Relaxed structures from a DFT study of a Ga vacancy near the interface of Al2SiO5 on GaN(0001)

They can include metastable forms and reference structures, such as a clean host or a free molecule. Learned potentials proposed many of the starting structures, and made any amorphous part.

A periodic cell (Al30Ga74H4N75O76Si15, charge +4, net moment 1 μB), relaxed in r2SCAN:
274
Lattice="11.4785 0 0 -0.4415 11.47 0 0.5053 -0.5656 23.5528" pbc="T T T"
N 3.558 0.961 0.044
Ga 3.539 7.575 0.009
N 0.968 10.156 0.02
N 0.443 1.684 0.073
N 2.676 4.015 0.106
N 10.244 7.844 0.06
N 7.168 8.56 0.098
N 9.351 10.859 0.088
N 7.957 5.588 0.177
N 4.803 6.372 0.411
Ga 8.444 0.732 0.49
Ga 5.354 1.522 0.509
Ga 5.806 9.843 0.518
Ga 2.781 10.592 0.535
Ga 10.65 3.029 0.613
Ga 7.524 3.73 0.568
Ga 4.464 4.59 0.616
Ga 1.365 5.331 0.562
Ga 9.813 6.004 0.592
Ga 0.54 8.363 0.611
Ga 2.217 2.231 0.685
Ga 6.548 6.825 0.712
Ga 8.884 9.069 0.717
Ga -0.358 11.394 0.707
N 8.488 0.664 2.476
N 5.399 1.466 2.503
N 7.64 3.69 2.535
N 1.445 5.314 2.543
N 5.841 9.868 2.512
N 2.731 10.649 2.527
N 2.339 2.288 2.618
N 10.707 2.972 2.569
N 9.797 6.03 2.567
N 0.542 8.357 2.56
N 8.86 9.042 2.642
N -0.349 11.379 2.63
N 4.732 4.775 2.844
N 6.454 6.568 2.841
Ga 6.759 0.217 3.184
Ga 3.639 0.999 3.214
Ga 0.55 1.714 3.249
Ga 8.956 2.423 3.189
Ga 5.932 3.194 3.233
Ga 11.113 4.729 3.213
Ga 8.081 5.417 3.245
Ga 10.203 7.806 3.242
Ga 9.344 10.866 3.233
Ga 2.782 4.089 3.266
Ga 1.536 6.986 3.339
Ga 7.073 8.557 3.276
Ga 4.149 9.71 3.288
Ga 0.987 10.136 3.253
N 5.271 5.968 3.416
N 5.073 6.171 4.847
N 6.747 0.144 5.129
N 8.964 2.426 5.132
N 11.184 4.74 5.145
N 4.099 9.332 5.123
N 3.655 0.905 5.154
N 0.569 1.677 5.182
N 5.891 3.175 5.154
N 2.773 3.974 5.176
N 8.109 5.47 5.165
N 1.897 7.04 5.163
N 10.302 7.805 5.17
N 7.177 8.563 5.181
N 1.01 10.105 5.18
N 9.388 10.857 5.164
Ga 3.678 7.543 5.716
Ga 11.587 -0.099 5.847
Ga 8.519 0.66 5.818
Ga 5.42 1.405 5.812
Ga 2.327 2.177 5.838
Ga 10.72 2.949 5.809
Ga 7.655 3.684 5.819
Ga 4.553 4.419 5.771
Ga 1.452 5.223 5.845
Ga 9.871 6.012 5.811
Ga 6.804 6.759 5.766
Ga 8.963 9.081 5.824
Ga 5.88 9.848 5.842
Ga 0.562 8.356 5.871
Ga 2.746 10.616 5.865
N 3.694 7.523 7.648
N 8.528 0.658 7.746
N 5.411 1.433 7.732
N 10.729 2.954 7.738
N 7.639 3.701 7.738
N 4.539 4.496 7.69
N 1.461 5.255 7.75
N 9.864 6.017 7.727
N 6.724 6.761 7.681
N 11.595 -0.119 7.793
N 2.336 2.178 7.779
N 0.602 8.337 7.785
N 8.961 9.062 7.753
N 5.85 9.841 7.754
N 2.777 10.586 7.79
Ga 8.084 5.504 8.327
Ga 6.751 0.176 8.369
Ga 3.673 0.9 8.435
Ga 0.55 1.674 8.418
Ga 8.974 2.442 8.406
Ga 5.857 3.222 8.376
Ga 2.783 3.979 8.402
Ga 11.174 4.731 8.389
Ga 4.977 6.254 8.401
Ga 1.928 7.036 8.391
Ga 10.306 7.797 8.397
Ga 7.185 8.547 8.373
Ga 4.095 9.294 8.44
Ga 9.379 10.839 8.449
Ga 1.015 10.123 8.505
N 8.097 5.53 10.235
N 6.743 0.199 10.271
N 8.977 2.465 10.346
N 5.842 3.247 10.303
N 2.765 3.985 10.349
N 11.188 4.73 10.314
N 4.962 6.245 10.334
N 1.931 7.037 10.31
N 10.342 7.79 10.317
N 7.169 8.538 10.293
N 3.674 0.898 10.378
N 0.531 1.67 10.364
N 4.086 9.273 10.389
N 9.34 10.825 10.409
N 1.012 10.154 10.491
Ga 5.443 1.442 10.943
Ga 2.317 2.182 10.892
Ga 7.626 3.774 10.868
Ga 9.855 6.017 10.874
Ga 6.74 6.754 10.902
Ga 5.873 9.855 10.899
Ga 8.472 0.682 10.977
Ga 10.726 2.981 11.004
Ga 4.528 4.493 11.033
Ga 1.452 5.28 10.96
Ga 0.618 8.305 10.963
Ga 8.935 8.99 11.022
Ga 11.514 -0.088 11.065
Ga 3.665 7.492 11.128
Ga 2.842 10.587 11.143
H 9.019 8.603 12.493
O 6.043 10.321 12.599
O 2.289 2.032 12.749
O 7.603 3.81 12.71
O 9.796 5.644 12.703
O 6.824 6.372 12.678
O 8.395 1.05 12.828
O 5.514 1.794 12.794
O 1.162 5.466 12.835
O 1.037 8.223 12.762
O 11.126 0.341 12.9
O 11.142 3.133 12.891
O 4.181 4.157 12.87
O 3.589 7.021 12.896
O 3.317 10.613 12.917
Al 7.174 2.233 13.416
Al 0.653 1.744 13.52
Al 11.141 4.811 13.503
Al 8.197 5.423 13.515
Al 3.926 2.235 13.552
Al 2.144 6.643 13.774
Al 9.55 0.149 13.884
O 8.178 10.064 14.022
Si 6.489 10.061 14.089
Si 0.605 8.844 14.201
Al 6.354 7.052 14.279
Si 4.284 4.775 14.405
Si 2.895 10.864 14.44
O 10.537 8.874 14.476
O 1.384 10.219 14.513
O 8.135 7.034 14.589
O 5.941 8.654 14.632
O 3.554 0.98 14.771
Al 8.876 8.607 14.846
O 8.746 4.51 14.915
O 5.513 5.649 14.858
O 2.861 5.366 15.039
O 6.532 -0.287 15.146
O 7.274 2.353 15.088
O 4.231 3.244 15.053
O 1.201 7.542 15.074
O 0.86 1.672 15.171
O 11.183 5.27 15.268
O 9.753 0.729 15.463
O 3.596 10.321 15.873
Si 9.751 4.821 16.064
Al 0.098 6.801 16.398
Al 3.883 2.196 16.497
O 8.634 9.125 16.452
Si 6.809 2.434 16.564
Al 5.23 11.035 16.629
Al 1.162 1.134 16.729
O 5.48 1.464 16.826
Al 2.489 4.763 16.796
Al 9.489 1.154 17.047
O 9.988 3.532 17.031
O 9.715 6.212 16.96
O 0.787 10.802 16.996
O 1.425 3.376 17.073
O 6.585 3.884 17.179
O 11.243 8.237 17.341
O 2.827 1.076 17.354
O 1.465 6.122 17.351
Al 2.68 10.72 17.419
O 3.882 3.821 17.533
O 3.95 6.934 17.497
O 7.857 1.65 17.607
O 6.742 6.926 17.643
Si 8.165 9.658 17.842
O 6.566 10.132 17.763
Al 11.461 3.285 17.947
O 11.195 1.435 18.001
Si 0.425 9.526 17.955
O 9.389 -0.339 18.221
Al 8.442 6.82 18.177
O 2.048 9.12 18.16
O 4.259 10.842 18.22
Si 5.315 7.065 18.334
Al 2.419 7.356 18.264
Al 5.406 4.073 18.422
O 8.455 8.467 18.905
Al 5.489 10.143 19.212
Al 10.73 0.114 19.304
O 8.715 5.418 19.305
O 5.291 5.651 19.306
O 11.234 10.172 19.254
Al 7.459 1.831 19.416
O 11.232 4.168 19.45
O 5.035 8.359 19.352
O 9.06 2.659 19.613
O 6.086 2.927 19.635
Si 9.602 4.216 19.808
O 2.147 6.953 19.897
O 7.188 0.138 20.004
O 10.6 0.927 20.936
Al 5.58 5.947 21.037
O 5.328 10.117 21.071
O 2.303 4.715 21.244
O 1.702 -0.335 21.307
O 1.341 2.581 21.322
O 9.36 7.244 21.338
O 6.317 7.482 21.34
Al 4.575 8.504 21.315
O 2.875 9.046 21.314
O 7.514 2.087 21.407
O 4.506 2.468 21.45
O 9.937 3.955 21.442
Al 0.376 4.235 21.434
O 0.354 6.097 21.421
Si 2.259 6.348 21.363
O 7.997 9.816 21.419
Al 9.327 2.209 21.538
Si 6.075 2.96 21.512
O 4.003 6.681 21.529
O 0.188 8.673 21.457
Si 6.755 10.826 21.497
O 6.328 4.551 21.627
Al 7.899 8.093 21.701
Al 0.759 1.006 21.765
Al 2.987 3.197 21.786
Si 1.481 9.623 21.781
Si 10.853 7.337 21.855
H 4.033 0.434 22.574
H 9.864 10.211 22.621
H 8.412 5.078 22.71
N 7.153 -0.318 23.277
N 2.209 6.544 23.288
N 9.412 1.948 23.436
N 4.588 8.802 23.433
N 6.232 2.745 23.518
N 11.643 4.2 23.474

A periodic cell (Al30Ga74H4N75O76Si15, charge +2, net moment 1 μB), relaxed in r2SCAN:
274
Lattice="11.4785 0 0 -0.4415 11.47 0 0.5053 -0.5656 23.5528" pbc="T T T"
N 3.545 0.917 0.026
N 4.894 6.236 0.007
N 0.95 10.128 0.031
N 0.413 1.654 0.063
N 2.627 3.959 0.065
Ga 3.541 7.506 0.086
N 10.23 7.829 0.07
N 7.158 8.531 0.124
N 9.329 10.839 0.091
N 7.956 5.572 0.204
Ga 8.42 0.71 0.506
Ga 5.346 1.479 0.498
Ga 10.637 3.005 0.633
Ga 7.512 3.712 0.568
Ga 4.438 4.48 0.624
Ga 1.347 5.278 0.598
Ga 9.804 5.988 0.613
Ga 0.527 8.337 0.647
Ga 5.794 9.816 0.56
Ga 2.768 10.552 0.569
Ga 2.195 2.186 0.677
Ga 8.877 9.051 0.734
Ga -0.379 11.37 0.712
Ga 6.527 6.797 0.758
N 8.456 0.666 2.49
N 5.389 1.409 2.477
N 7.586 3.719 2.537
N 4.487 4.388 2.535
N 5.806 9.841 2.54
N 2.729 10.613 2.54
N 2.265 2.188 2.604
N 10.678 2.985 2.586
N 1.427 5.328 2.556
N 9.77 6.036 2.583
N 0.539 8.338 2.58
N -0.372 11.366 2.631
N 8.9 9.062 2.654
N 6.462 6.722 2.869
Ga 6.703 0.183 3.18
Ga 3.631 0.943 3.187
Ga 0.512 1.698 3.244
Ga 8.909 2.448 3.183
Ga 5.819 3.213 3.157
Ga 2.756 4.011 3.175
Ga 11.127 4.766 3.212
Ga 1.828 7.071 3.237
Ga 10.247 7.799 3.25
Ga 4.051 9.401 3.211
Ga 0.981 10.124 3.238
Ga 9.335 10.884 3.235
Ga 8.04 5.45 3.261
Ga 7.125 8.637 3.284
N 5.204 6.499 3.456
N 5.162 6.361 4.848
N 6.742 0.18 5.134
N 3.653 0.933 5.143
N 8.953 2.454 5.134
N 5.877 3.228 5.114
N 2.777 4.004 5.132
N 11.187 4.757 5.15
N 4.105 9.359 5.139
N 0.563 1.699 5.187
N 8.123 5.499 5.182
N 1.923 7.059 5.152
N 10.308 7.825 5.185
N 7.205 8.619 5.197
N 1.011 10.124 5.178
N 9.393 10.891 5.172
Ga 4.548 4.472 5.705
Ga 3.682 7.582 5.743
Ga 11.598 -0.08 5.84
Ga 8.511 0.686 5.808
Ga 5.412 1.451 5.783
Ga 2.334 2.211 5.807
Ga 10.715 2.974 5.795
Ga 7.637 3.713 5.796
Ga 1.466 5.26 5.796
Ga 9.886 6.03 5.806
Ga 6.85 6.813 5.786
Ga 0.59 8.356 5.837
Ga 8.985 9.115 5.827
Ga 5.864 9.883 5.824
Ga 2.765 10.635 5.83
N 8.531 0.686 7.748
N 5.411 1.47 7.719
N 10.729 2.981 7.737
N 7.637 3.731 7.731
N 4.547 4.542 7.652
N 1.47 5.28 7.728
N 9.874 6.041 7.732
N 6.744 6.798 7.703
N 3.702 7.551 7.678
N 11.6 -0.092 7.795
N 2.341 2.212 7.768
N 0.612 8.358 7.774
N 8.973 9.094 7.763
N 5.858 9.874 7.753
N 2.781 10.616 7.778
Ga 8.095 5.529 8.322
Ga 6.748 0.21 8.356
Ga 3.673 0.928 8.414
Ga 0.557 1.703 8.401
Ga 8.974 2.471 8.392
Ga 5.853 3.259 8.354
Ga 2.794 4.014 8.376
Ga 11.19 4.758 8.374
Ga 4.988 6.284 8.398
Ga 1.935 7.056 8.38
Ga 10.318 7.824 8.383
Ga 7.193 8.587 8.373
Ga 4.102 9.326 8.424
Ga 9.384 10.872 8.447
Ga 1.023 10.144 8.482
N 8.106 5.553 10.237
N 6.742 0.234 10.267
N 8.98 2.493 10.342
N 5.839 3.277 10.295
N 2.779 4.013 10.341
N 11.201 4.757 10.312
N 4.971 6.265 10.341
N 1.937 7.058 10.306
N 10.345 7.816 10.31
N 7.174 8.57 10.3
N 3.672 0.92 10.372
N 0.535 1.697 10.357
N 4.096 9.298 10.372
N 9.341 10.855 10.418
N 1.013 10.177 10.482
Ga 5.436 1.474 10.936
Ga 2.321 2.211 10.882
Ga 7.627 3.798 10.859
Ga 9.864 6.042 10.868
Ga 6.749 6.781 10.896
Ga 0.622 8.327 10.945
Ga 5.873 9.888 10.893
Ga 8.47 0.715 10.975
Ga 10.731 3.009 10.992
Ga 4.532 4.516 11.049
Ga 1.466 5.304 10.96
Ga 8.941 9.015 11.018
Ga 11.521 -0.059 11.059
Ga 3.672 7.524 11.116
Ga 2.846 10.6 11.118
H 9.023 8.609 12.487
O 6.039 10.362 12.595
O 2.274 2.083 12.741
O 7.598 3.832 12.704
O 9.81 5.669 12.705
O 6.848 6.396 12.675
O 1.016 8.208 12.746
O 8.384 1.09 12.834
O 5.492 1.824 12.793
O 11.127 0.378 12.905
O 11.136 3.163 12.887
O 4.185 4.173 12.908
O 1.2 5.468 12.853
O 3.601 7.063 12.889
O 3.33 10.495 12.886
Al 7.149 2.262 13.417
Al 0.653 1.784 13.521
Al 11.16 4.838 13.501
Al 8.21 5.431 13.516
Al 3.902 2.246 13.588
Al 2.176 6.659 13.788
Al 9.545 0.188 13.884
O 8.176 10.099 13.995
Si 6.488 10.088 14.082
Si 0.59 8.84 14.176
Al 6.367 7.055 14.274
Si 4.299 4.777 14.445
Si 2.898 10.825 14.39
O 10.526 8.887 14.455
O 1.368 10.221 14.46
O 8.145 7.04 14.605
O 5.962 8.665 14.609
O 3.511 0.926 14.683
Al 8.866 8.634 14.827
O 8.764 4.489 14.902
O 5.568 5.623 14.857
O 6.52 -0.271 15.148
O 7.176 2.406 15.089
O 4.147 3.253 15.116
O 2.941 5.48 15.093
O 1.19 7.554 15.067
O 0.836 1.755 15.188
O 11.188 5.28 15.27
O 9.761 0.775 15.46
O 3.585 10.298 15.847
Si 9.767 4.788 16.058
Al 0.096 6.797 16.401
O 8.626 9.217 16.404
Al 1.116 0.968 16.637
Si 6.744 2.449 16.582
Al 5.21 11.064 16.63
Al 3.785 2.336 16.676
O 5.397 1.497 16.837
Al 2.691 4.986 16.938
O 0.784 10.696 16.909
Al 9.515 1.322 17.021
O 10.073 3.442 16.959
O 9.695 6.157 16.974
O 1.616 3.558 17.058
O 6.609 3.894 17.236
O 2.759 1.043 17.323
O 11.178 8.223 17.334
O 1.449 6.209 17.392
Al 2.676 10.687 17.389
O 7.823 1.624 17.558
O 3.979 3.863 17.682
O 3.894 6.661 17.675
O 6.542 10.113 17.745
O 6.689 6.815 17.768
Si 8.162 9.695 17.815
O 11.285 1.433 17.944
Al 11.624 3.3 17.86
Si 0.404 9.485 17.94
O 9.385 -0.288 18.209
Al 8.421 6.766 18.218
O 2.035 9.098 18.16
O 4.238 10.818 18.21
Al 2.399 7.36 18.377
Si 5.289 6.913 18.525
Al 5.513 4.065 18.573
O 8.458 8.461 18.831
Al 5.469 10.095 19.21
O 11.247 10.194 19.215
Al 10.742 0.139 19.268
O 8.763 5.35 19.291
Al 7.503 1.718 19.398
O 11.263 4.118 19.377
O 4.946 8.31 19.353
O 9.099 2.576 19.543
O 6.151 2.803 19.639
O 5.316 5.576 19.55
Si 9.646 4.13 19.759
O 7.146 0.032 19.957
O 2.073 6.984 19.987
O 10.617 0.892 20.921
O 5.315 10.055 21.081
O 2.269 4.702 21.243
O 1.699 -0.367 21.305
O 1.347 2.549 21.297
O 9.338 7.242 21.339
O 2.881 9.046 21.345
O 7.579 1.92 21.371
O 4.552 2.602 21.416
O 9.974 3.869 21.393
Al 5.619 5.829 21.433
Si 2.253 6.328 21.428
O 6.292 7.455 21.365
Al 4.565 8.442 21.355
O 7.99 9.776 21.41
Al 9.357 2.144 21.547
Si 6.18 2.906 21.526
Al 0.378 4.206 21.463
O 6.657 4.452 21.516
O 0.311 6.059 21.454
O 0.176 8.65 21.457
Si 6.741 10.779 21.495
O 3.966 6.664 21.563
Al 7.872 8.063 21.75
Al 0.766 0.98 21.763
Al 2.983 3.19 21.77
Si 1.473 9.595 21.801
Si 10.831 7.317 21.868
H 4.009 0.359 22.557
H 9.836 10.194 22.625
H 8.364 5.065 22.738
N 7.141 -0.371 23.276
N 2.195 6.504 23.33
N 9.408 1.922 23.446
N 6.258 2.678 23.429
N 11.621 4.172 23.483
N 4.577 8.739 23.48

A periodic cell (Al30Ga74H4N75O76Si15, charge +2, net moment 1 μB), relaxed in r2SCAN:
274
Lattice="11.4785 0 0 -0.4415 11.47 0 0.5053 -0.5656 23.5528" pbc="T T T"
N 5.01 6.313 -0.001
N 7.253 8.645 0.005
N 1.018 10.156 0.037
N 3.607 0.958 0.05
N 0.489 1.689 0.067
N 2.738 4.011 0.138
N 8.083 5.581 0.069
Ga 3.638 7.552 0.053
N 10.306 7.866 0.057
N 9.403 10.902 0.066
Ga 8.477 0.755 0.485
Ga 5.401 1.547 0.521
Ga 5.876 9.864 0.519
Ga 10.692 3.024 0.633
Ga 7.587 3.773 0.563
Ga 1.411 5.305 0.622
Ga 9.88 6.019 0.601
Ga 0.598 8.36 0.647
Ga 2.833 10.586 0.568
Ga 2.257 2.22 0.694
Ga 4.527 4.622 0.672
Ga 6.728 6.874 0.688
Ga 8.945 9.108 0.703
Ga -0.314 11.401 0.712
N 8.503 0.71 2.472
N 5.403 1.529 2.513
N 7.618 3.763 2.528
N 5.898 9.932 2.501
N 2.309 2.212 2.622
N 10.705 2.972 2.585
N 1.433 5.269 2.578
N 9.882 6.04 2.557
N 6.862 6.871 2.556
N 0.646 8.328 2.586
N 9.002 9.14 2.618
N 2.781 10.631 2.55
N -0.305 11.38 2.632
N 4.506 4.726 2.837
Ga 6.765 0.263 3.172
Ga 3.661 0.982 3.22
Ga 8.924 2.485 3.181
Ga 5.883 3.309 3.239
Ga 11.114 4.739 3.226
Ga 8.049 5.57 3.152
Ga 10.262 7.818 3.219
Ga 7.193 8.579 3.178
Ga 9.38 10.914 3.226
Ga 0.536 1.698 3.26
Ga 2.711 3.988 3.267
Ga 1.686 6.944 3.347
Ga 4.217 9.662 3.276
Ga 1.025 10.123 3.258
N 4.438 6.024 3.484
N 4.823 6.11 4.883
N 6.723 0.154 5.125
N 8.926 2.44 5.132
N 8.057 5.485 5.117
N 7.15 8.569 5.133
N 4.079 9.304 5.122
N 3.633 0.895 5.167
N 0.529 1.664 5.199
N 5.846 3.183 5.166
N 2.703 3.93 5.195
N 11.139 4.734 5.165
N 1.845 7.026 5.207
N 10.272 7.809 5.162
N 0.99 10.097 5.191
N 9.363 10.868 5.168
Ga 6.702 6.749 5.632
Ga 3.639 7.505 5.745
Ga 11.56 -0.114 5.849
Ga 8.489 0.669 5.806
Ga 5.4 1.41 5.806
Ga 10.681 2.948 5.807
Ga 7.613 3.712 5.787
Ga 4.48 4.39 5.799
Ga 9.81 6.018 5.78
Ga 8.922 9.075 5.792
Ga 5.865 9.839 5.804
Ga 2.288 2.15 5.852
Ga 1.407 5.211 5.852
Ga 0.53 8.339 5.86
Ga 2.738 10.595 5.852
N 6.659 6.752 7.611
N 8.49 0.659 7.747
N 5.372 1.428 7.738
N 10.689 2.949 7.747
N 7.595 3.702 7.727
N 4.487 4.475 7.721
N 9.817 6.016 7.715
N 3.645 7.52 7.68
N 8.919 9.061 7.737
N 5.814 9.842 7.732
N 11.557 -0.128 7.803
N 2.294 2.163 7.802
N 1.42 5.243 7.768
N 0.56 8.331 7.79
N 2.742 10.579 7.79
Ga 8.025 5.514 8.286
Ga 7.137 8.528 8.324
Ga 6.712 0.168 8.359
Ga 3.636 0.888 8.437
Ga 0.506 1.665 8.421
Ga 8.928 2.445 8.394
Ga 5.819 3.215 8.376
Ga 2.737 3.968 8.418
Ga 11.127 4.733 8.382
Ga 4.936 6.245 8.39
Ga 1.885 7.029 8.393
Ga 10.259 7.796 8.378
Ga 4.064 9.286 8.42
Ga 9.335 10.834 8.439
Ga 0.979 10.113 8.497
N 8.053 5.53 10.213
N 6.699 0.197 10.272
N 8.934 2.464 10.345
N 5.801 3.238 10.313
N 11.149 4.732 10.319
N 4.926 6.231 10.338
N 1.891 7.029 10.318
N 10.295 7.791 10.309
N 7.127 8.529 10.258
N 3.628 0.885 10.394
N 0.487 1.666 10.373
N 2.728 3.978 10.371
N 4.057 9.265 10.366
N 9.295 10.827 10.412
N 0.97 10.145 10.498
Ga 2.274 2.176 10.901
Ga 7.586 3.776 10.856
Ga 9.809 6.018 10.86
Ga 6.702 6.754 10.888
Ga 5.837 9.845 10.88
Ga 8.425 0.685 10.977
Ga 5.395 1.438 10.952
Ga 10.682 2.983 10.998
Ga 1.418 5.276 10.97
Ga 0.573 8.295 10.953
Ga 8.883 8.988 11.004
Ga 11.471 -0.091 11.068
Ga 4.49 4.483 11.051
Ga 3.633 7.494 11.113
Ga 2.81 10.56 11.128
H 8.94 8.617 12.483
O 6.039 10.282 12.588
O 7.56 3.82 12.703
O 9.771 5.662 12.702
O 6.819 6.397 12.673
O 8.333 1.064 12.839
O 5.448 1.799 12.806
O 2.223 2.075 12.757
O 0.971 8.166 12.758
O 11.077 0.358 12.914
O 11.086 3.146 12.892
O 4.153 4.146 12.915
O 1.168 5.445 12.864
O 3.57 7.046 12.886
O 3.317 10.418 12.888
Al 7.104 2.249 13.418
Al 0.603 1.769 13.525
Al 11.12 4.824 13.498
Al 8.172 5.42 13.516
Al 3.856 2.23 13.608
Al 2.141 6.653 13.784
Al 9.496 0.171 13.894
O 8.138 10.08 14.042
Si 6.449 10.063 14.094
Si 0.55 8.818 14.183
Al 6.332 7.043 14.279
Si 4.272 4.76 14.444
O 1.325 10.206 14.437
Si 2.867 10.788 14.378
O 10.488 8.857 14.47
O 8.108 7.024 14.616
O 3.455 0.886 14.651
O 5.93 8.648 14.653
O 5.554 5.591 14.848
O 8.759 4.474 14.887
Al 8.83 8.613 14.861
O 6.46 -0.266 15.124
O 7.12 2.416 15.088
O 4.082 3.248 15.139
O 2.938 5.505 15.095
O 1.163 7.547 15.086
O 0.775 1.748 15.198
O 11.187 5.259 15.272
O 9.719 0.763 15.466
O 3.55 10.28 15.845
Si 9.758 4.775 16.043
Al 0.09 6.777 16.424
O 8.642 9.181 16.452
Al 5.605 -0.358 16.616
Al 1.072 0.872 16.591
Si 6.688 2.471 16.581
O 5.327 1.542 16.847
Al 3.655 2.409 16.752
O 10.094 3.408 16.909
Al 2.747 5.037 16.936
O 0.753 10.62 16.883
Al 9.498 1.373 17.009
O 1.742 3.523 16.994
O 9.692 6.145 16.958
O 6.61 3.924 17.231
O 2.702 1.007 17.313
O 1.464 6.196 17.405
O 11.174 8.168 17.416
Al 2.658 10.667 17.389
O 7.795 1.656 17.545
Al 11.698 3.273 17.749
O 4 3.923 17.735
O 3.914 6.692 17.667
O 6.545 10.152 17.744
O 6.711 6.836 17.76
Si 8.157 9.717 17.84
O 11.3 1.422 17.907
Si 0.391 9.459 17.973
O 9.378 -0.264 18.223
Al 8.443 6.787 18.224
O 2.029 9.097 18.191
O 4.223 10.836 18.201
Al 2.41 7.364 18.384
Si 5.312 6.956 18.52
Al 5.546 4.12 18.587
O 8.437 8.483 18.873
O 11.323 4.123 19.234
Al 5.475 10.151 19.202
O 11.248 10.214 19.226
Al 10.751 0.167 19.259
O 8.824 5.362 19.285
O 4.965 8.354 19.341
Al 7.519 1.779 19.381
O 9.133 2.595 19.527
O 5.352 5.631 19.558
O 6.178 2.863 19.657
Si 9.744 4.142 19.695
O 7.119 0.122 19.946
O 2.144 6.985 20
O 10.682 0.936 20.91
O 5.362 10.098 21.075
O 1.759 -0.34 21.306
O 1.437 2.583 21.331
O 10.108 3.877 21.327
O 2.36 4.726 21.293
O 9.424 7.311 21.294
O 6.363 7.519 21.321
Al 4.631 8.481 21.326
O 2.948 9.078 21.343
O 8.048 9.899 21.344
O 7.623 1.98 21.398
Al 5.701 5.891 21.434
Si 2.325 6.353 21.448
O 0.267 8.668 21.444
Al 9.417 2.184 21.529
O 4.616 2.584 21.463
Si 6.227 2.955 21.537
Al 0.468 4.226 21.529
O 6.699 4.493 21.512
O 0.388 6.075 21.464
Si 6.773 10.863 21.476
O 4.036 6.712 21.573
Al 7.955 8.169 21.655
Al 0.829 1.011 21.76
Al 3.071 3.217 21.825
Si 1.543 9.625 21.803
Si 10.904 7.347 21.857
H 4.077 0.405 22.581
H 8.55 5.02 22.603
H 9.911 10.268 22.598
N 7.184 -0.299 23.262
N 9.471 1.964 23.429
N 2.281 6.526 23.358
N 6.303 2.763 23.503
N 11.706 4.189 23.492
N 4.642 8.786 23.489
